Simulation summary

Task: estimate the CAM-B3LYP result for monoclinic NaIn2Br3 in C2/c, monoclinic (C2 order with 56% unlike pairs) (remark: doubtful: it includes the strain energy of another functional's geometry).
Answer: energy difference ΔE with respect to the Immm ordered configuration 5.039 meV atom⁻¹

Task: estimate the HSE06+D3 result for thiourea phase V (CH4N2S).
Answer: lowest Γ-point phonon frequency excluding acoustic modes (imaginary reported as negative) -41.61 cm⁻¹